DFT results

Calculations on BeGa2O4 (P21/m) (non-spin-polarized) with r2SCAN+U yield an E_form of -2.37 eV atom⁻¹.
With DFT-r2SCAN, we obtain for Cs2LiYH6 (Fm-3m) an E_form of -0.36 eV atom⁻¹.